Task: estimate the r2SCAN result for Ba3MgO4 [No. 63].
Answer: formation energy per atom -2.78 eV atom⁻¹

Task: estimate the r2SCAN result for W5Si [No. 129].
Answer: formation energy per atom -0.08 eV atom⁻¹

Q: What does r2SCAN+rVV10 give for TiRu2P3 [No. 62]?
A: The formation energy per atom is -0.83 eV atom⁻¹.

Task: estimate the r2SCAN+rVV10 result for ScAs3Se6 [No. 31].
Answer: formation energy per atom -0.56 eV atom⁻¹

Task: estimate the PBEsol result for Zr12MnAu3 [No. 202].
Answer: formation energy per atom -0.27 eV atom⁻¹

Q: What does r2SCAN give for Zn3HfO5 [Pbcm]?
A: The formation energy per atom is -2.21 eV atom⁻¹.

Q: What does HSE06 give for In2WO3 [No. 2]?
A: The formation energy per atom is -1.38 eV atom⁻¹.

Q: What does r2SCAN give for Bi2O3 [P42]?
A: The formation energy per atom is -1.18 eV atom⁻¹.
Experimentally, Bi2O3 (monoclinic, P21/c) has a formation enthalpy of -574 kJ/mol (298 K).

Q: What does r2SCAN+rVV10 give for MoSe3 [No. 19]?
A: The formation energy per atom is -0.54 eV atom⁻¹.

Q: What does r2SCAN+rVV10 give for Pd3AgAuZn4Al [P4mm]?
A: The formation energy per atom is -0.47 eV atom⁻¹.

Q: What does r2SCAN+rVV10 give for Pb3ZrO5 [No. 51]?
A: The formation energy per atom is -2.06 eV atom⁻¹.

Q: What does r2SCAN give for TiVPd2Si2 [No. 31]?
A: The formation energy per atom is -0.71 eV atom⁻¹.

Task: estimate the r2SCAN result for Ba2SnGeO6 [R-3m].
Answer: formation energy per atom -2.44 eV atom⁻¹

Task: estimate the r2SCAN+rVV10 result for InSe [No. 88].
Answer: formation energy per atom -0.43 eV atom⁻¹
Experimentally, InSe (phase not stated) has a formation enthalpy of -118 kJ/mol (298.15 K).

Task: estimate the r2SCAN+rVV10 result for TaIr [No. 51].
Answer: formation energy per atom -0.64 eV atom⁻¹

Task: estimate the r2SCAN result for GaV12O30 [No. 25].
Answer: formation energy per atom -2.42 eV atom⁻¹